DFT results

At the PBEsol level, ZnHgSe2 (space group #8) shows a Debye characteristic temperature from elastic data of 193.7 K. According to HSE06, a film, in (100) orientation, of ZrNb2C2 (≈10-Å-thick layer with the outermost C substituted by Ge, indices in the ordered crystal's lattice basis) has an electron work function of 4.54 eV. According to BLYP, a (11-20) slab of palladium(II) sulfide (PdS) (space group #194) (d_slab = 10.8 Å) has an electronic density of states near the Fermi level (within about 0.2 eV) of 0.523 states/eV per atom. At the SevenNet-l3i5 (machine-learned potential) level, the Hf_Ti defect in TiWAl6 (space group #12) (1 of 6 replaced) (remark: doubtful: it relaxed to a cell whose proportions differ from the given one's by over 8%) shows a substitutional energy of 0.10 eV. At the PBEsol level, the (100) surface of BaZnOS (space group Pca21) (6.2 Å film) shows a computed Eg^dir of 2.143 eV. According to PBEsol, a film, in (100) orientation, of SrZn2Al2 (~8 Å thick, indexed on the ordered crystal's axes) has a lattice parameter a of 4.208 Å, a lattice parameter b of 11.26 Å, an average nearest-neighbor distance of 2.681 Å and a geometric thickness (center to center of the outermost atoms) of 6.435 Å. According to LDA, the Bi_Se defect in PbB2Se4 (space group #97) (1 of 16 replaced) (remark: doubtful: it includes the strain energy of another functional's geometry) has a substitutional energy of 2.54 eV. According to HSE06+D3(BJ), ZrMoSe4 (space group #8) has a computed Eg^dir of 0.625 eV. According to vdW-DF-cx, an ultrathin sheet of V2CAs2 (space group #166) (2L) has a computed bandgap of 0.00 eV. According to r²SCAN, the Bi_Ge defect in Sc2Ge (space group #129) (1 of 8 replaced) has an electronic density of states near the Fermi level (within about 0.4 eV) of 0.692 states/eV per atom. According to rev-vdW-DF2, the Ge_C defect in α-niobium subcarbide (space group #62) (1 of 8 replaced) (remark: doubtful: it includes the strain energy of another functional's geometry) has a substitutional energy of 3.85 eV. At the LDA level, a (100) slab of ZrAu2Al2 (space group #129) (d_slab = 4.1 Å) shows an electronic density of states near the Fermi level (within about 0.2 eV) of 0.770 states/eV per atom. At the PBEsol level, a (001) slab of SrNi4P2 (space group #136) (d_slab = 5.2 Å) shows a surface energy per unit area of 1.52 J m-2. At the HSE06 level, a (100) slab of LaAg2Zn2 (space group #139) (d_slab = 6.4 Å) (remark: doubtful: it includes the strain energy of another functional's geometry) shows a surface energy per unit area of 0.90 J m-2. At the SCAN+rVV10 level, the Pb_Sb defect in CoNi2Sb (space group #123) (1 of 8 replaced) shows an electronic density of states near the Fermi level (within about 0.4 eV) of 0.869 states/eV per atom. At the PBEsol+D3(BJ) level, the Bi_Po defect in polonium dioxide (PoO2) (space group #225) (1 of 16 replaced) (remark: doubtful: the moment doesn't fit the electron count, so bands are partly filled on this k-mesh) shows a net spin magnetisation per cell of 0.558 μB and a largest local spin magnetic moment μ_spin of 0.098 μB. According to LDA, the V_F[0] defect (next to 1 In) in Ag2InNiF8 (space group #10) (calculated in a cell of 24 atoms) has an electronic density of states near the Fermi level (within about 0.4 eV) of 0.505 states/eV per atom, a net spin magnetisation per cell of 0.000 μB and a largest local spin magnetic moment μ_spin of 0.000 μB. At the HSE06 level, Ga2In6Sb5PAs2 (space group Cm) (remark: doubtful: it includes the strain energy of another functional's geometry) shows a ΔH_mix relative to GaIn3P3As (Pm) and GaIn3Sb3As (Pm) of 17.63 meV atom⁻¹. According to HSE06, a (11-20) slab of BaVAsO6 (space group #149) (d_slab = 5.0 Å) has a surface energy per unit area of 0.09 J m-2. According to r²SCAN, BaSr2Ag3O6 (space group #12) has a density of 6.543 g/cm3, an average nearest-neighbor distance of 2.249 Å, a lattice parameter a of 9.188 Å, a lattice parameter b of 5.976 Å, a c-axis lattice parameter of 6.889 Å and an angle β between the conventional lattice vectors a and c of 100.7 °. According to HSE06, Al substituting for Ge (site 1 of 11) in Sn2Ge11Si3 (space group Pm) (2.27% Al) has a computed electronic gap between occupied and empty levels of 0.000 eV. According to BEEF-vdW, the Tl_Ga defect in BaSr2Ga2Al3 (space group #194) (1 of 8 replaced) (remark: doubtful: it includes the strain energy of another functional's geometry) has a substitutional energy of 0.54 eV. According to HSE06, a (0001) slab of Mg4PdAu2 (space group #166) (d_slab = 21.9 Å) (remark: doubtful: it includes the strain energy of another functional's geometry) has a surface energy per unit area of 0.82 J m-2. According to r²SCAN, Nb2O2F3 (space group #15) has an electronic density of states near the Fermi level (within about 0.4 eV) of 0.380 states/eV per atom.